First-principles data

* bilayer of GaSe-type Ga2SSe (Se-Ga-Ga-S from the bottom) on GaSe in AbbA BaaB stacking, site order bottom to top, uppercase = anion, coherently strained layers: DFT-LDA (remark: not checked against measurements) interlayer distance between facing atomic planes 3.153 Å, potential step ΔV (upper minus lower vacuum) -223.5 mV, in-plane rigid-layer mode frequency 13.6 cm-1, layer-breathing phonon frequency with the layers treated as rigid 26.7 cm-1
* van der Waals heterobilayer of ZnBr$_2$ (CdI$_2$ structure) on HfSe$_2$, antiparallel, in AbC AcB stacking, site order bottom to top, uppercase = anion, coherently strained layers: r2SCAN+rVV10 (remark: not checked against measurements) interlayer distance between facing atomic planes 3.223 Å, potential step ΔV (upper minus lower vacuum) 101.9 mV, layer-breathing phonon frequency with the layers treated as rigid 27.5 cm-1, interlayer charge transfer (electrons moved from the lower to the upper layer) -2.40 ×10¹² cm⁻²
* bilayer of GaSe-type Ga2SeTe (Se-Ga-Ga-Te from the bottom) on ZrSe2 in AbC AccA stacking, site order bottom to top, uppercase = anion, coherently strained layers: rev-vdW-DF2 (remark: not checked against measurements; rough, as the gap is nearly or fully closed; sensitive to the choice of valence shells) interlayer distance between facing atomic planes 3.098 Å
* bilayer WSSe with the S–S interface (Se–W–S/S–W–Se) and AbA BcB stacking, biaxial strain of -4%, stacking sequence read from the bottom up, capital letters denote anions: r2SCAN+rVV10 (remark: not checked against measurements) interlayer distance between facing atomic planes 3.148 Å, potential step ΔV (upper minus lower vacuum) -52.3 mV, in-plane rigid-layer mode frequency 15.0 cm-1, layer-breathing phonon frequency with the layers treated as rigid 26.5 cm-1, energy spacing between the highest and second-highest valence bands at K 55 meV, site-averaged interlayer electrostatic potential difference φ$_{upper}$ − φ$_{lower}$ -50.8 mV
* vdW heterobilayer (top layer CdCl$_2$, bottom layer GaSe, parallel alignment, AbbA BcA stacking), site order bottom to top, uppercase = anion, coherently strained layers: DFT-LDA (remark: not checked against measurements) interlayer distance between facing atomic planes 3.014 Å, potential step ΔV (upper minus lower vacuum) 60.4 mV, in-plane rigid-layer mode frequency 14.5 cm-1, layer-breathing phonon frequency with the layers treated as rigid 28.6 cm-1